Computed values

1. Er5Ga3 on GaN(000-1): r2SCAN with HSE06 band edges (remark: this method failed its lab check; 4f levels left out) barrier height Φ_Bn 0.24 eV, barrier height Φ_Bp 2.91 eV
2. zircon-type YVO4(100) with a hexagonal close-packed Lu(0001) overlayer: r2SCAN+rVV10 with HSE06 band edges (remark: this method failed a lab check: a barrier's change between two metals on one substrate) barrier height Φ_Bn 0.29 eV, barrier height Φ_Bp 4.16 eV
3. a-Sc0.7Al0.3O1.5/GaN interface: r2SCAN with hybrid band edges (remark: a learned potential made the glass; this method failed a lab check: barrier for electrons) CBO (insulator relative to the semiconductor) 1.896 eV
4. monoclinic La2Si2O7(001) with a hexagonal AuSn(10-10) overlayer: r2SCAN+rVV10 with HSE06 band edges (remark: this method failed a lab check: a barrier's change between two metals on one substrate) barrier height Φ_Bn 3.46 eV, barrier height Φ_Bp 3.49 eV
5. Pt(001) on β-NaFeO2-type MgSiN2(100): r2SCAN+rVV10 with HSE06 band edges barrier height Φ_Bn 3.75 eV
6. PdSn on GaN(0001): r2SCAN with HSE06 band edges (remark: this method failed its lab check) barrier height Φ_Bn 1.01 eV, barrier height Φ_Bp 2.14 eV
7. monoclinic ScTaO4(010) with a tetragonal Zr9S2(001) overlayer: r2SCAN+rVV10 with HSE06 band edges (remark: this method failed a lab check: a barrier's change between two metals on one substrate) barrier height Φ_Bn 1.12 eV, barrier height Φ_Bp 4.68 eV
8. PtSb contact on ZnO(000-1): r2SCAN with HSE06 band edges (remark: this method failed its lab check) barrier height Φ_Bn 0.53 eV, barrier height Φ_Bp 1.97 eV
9. RhPb on BP(001): r2SCAN with HSE06 band edges (remark: this method failed its lab check) barrier height Φ_Bn 1.35 eV, barrier height Φ_Bp 0.60 eV
10. BaGe6 on diamond(110): r2SCAN with HSE06 band edges (remark: this method failed its lab check) barrier height Φ_Bn 4.28 eV, barrier height Φ_Bp 1.02 eV
11. Ru2Si on AlAs(110): r2SCAN with HSE06 band edges (remark: this method failed a lab check: a barrier's change between two contacts on one III–V crystal; this method failed a lab check: a barrier's change between two nitrides or other such compounds on Si or Ge) barrier height Φ_Bn 0.78 eV, barrier height Φ_Bp 1.21 eV
12. orthorhombic CaH2(011) with an orthorhombic ScGe2(010) overlayer: r2SCAN+rVV10 with HSE06 band edges (remark: this method failed a lab check: a barrier's change between two metals on one substrate) barrier height Φ_Bn 0.61 eV, barrier height Φ_Bp 3.51 eV
13. monolayer α-In2Se3 (octahedral In down) on Cr(100): r2SCAN+rVV10 with HSE06 band edges (remark: the sheet didn't stay whole; this method failed a lab check: a barrier's change between two contacts, against spectra) barrier height Φ_Bn 0.241 eV, barrier height Φ_Bp 1.296 eV
14. ErH2 contact on Si(100): r2SCAN with HSE06 band edges (remark: this method failed its lab check; 4f levels left out) barrier height Φ_Bn 0.01 eV, barrier height Φ_Bp 1.11 eV
15. Eu contact on c-BN(110): r2SCAN with HSE06 band edges (remark: this method failed its lab check) barrier height Φ_Bn 2.60 eV, barrier height Φ_Bp 3.18 eV
16. La3S4 on β-Ga2O3(001): r2SCAN with HSE06 band edges (remark: this method failed its lab check) barrier height Φ_Bn -0.05 eV, barrier height Φ_Bp 4.24 eV